At the rVV10 level, AsP3 in Cm shows a minimum optical phonon frequency ω_min at the Γ point (imaginary modes negative) of 108.3 1/cm.
According to SevenNet-l3i5+D3(BJ) (machine-learned potential), LiGaO2 in P4/mmm (-1.6% uniaxial strain along [001]) has a minimum optical phonon frequency ω_min at the Γ point (imaginary modes negative) of 54.60 1/cm.
According to MACE-MPA-0+D3(BJ) (machine-learned potential), Al4PAsSb2 in Cm (+2% biaxial strain in the (100) plane, other dimensions held) has a minimum optical phonon frequency ω_min at the Γ point (imaginary modes negative) of 64.47 1/cm.
According to LDA, hexagonal boron nitride (ε_[11-20] = +1.6%, uniaxial) has a minimum optical phonon frequency ω_min at the Γ point (imaginary modes negative) of 60.02 1/cm.
At the GGA-PBE level, KBa3Ru2O9 in P63/mmc shows a minimum optical phonon frequency ω_min at the Γ point (imaginary modes negative) of -62.92 1/cm.
At the SevenNet-l3i5 (machine-learned potential) level, a freestanding sheet of indium oxychloride (+1.2% in-plane biaxial strain) shows a minimum optical phonon frequency ω_min at the Γ point (imaginary modes negative) of 70.21 1/cm.
According to GGA-PBEsol, wurtzite boron phosphide in P6₃mc, hexagonal (P = 10 GPa) has a minimum optical phonon frequency ω_min at the Γ point (imaginary modes negative) of 204.9 1/cm and an average ε∞ of 9.265. When BP (zinc-blende, F-43m) at ambient pressure is measured, the electronic permittivity is 8.2.
At the PW91 level, a freestanding sheet of MoSSe shows a minimum optical phonon frequency ω_min at the Γ point (imaginary modes negative) of 135.2 1/cm.
According to GGA-PBEsol, cubic perovskite potassium niobium oxide (remark: doubtful) has a minimum optical phonon frequency ω_min at the Γ point (imaginary modes negative) of -189.7 1/cm.
At the WC level, ordered Cd₀.₅Zn₀.₅O in P-4m2, tetragonal shows a minimum optical phonon frequency ω_min at the Γ point (imaginary modes negative) of 85.75 1/cm.
According to GGA-PBE, ordered Mg₀.₅Cd₀.₂₅Zn₀.₂₅O in P3m1, trigonal has a minimum optical phonon frequency ω_min at the Γ point (imaginary modes negative) of 53.25 1/cm.
At the GGA-PBEsol level, InGaAlP₃ in P3m1, trigonal (biaxially strained by -1% in the (0001) plane) shows a minimum optical phonon frequency ω_min at the Γ point (imaginary modes negative) of 57.93 1/cm.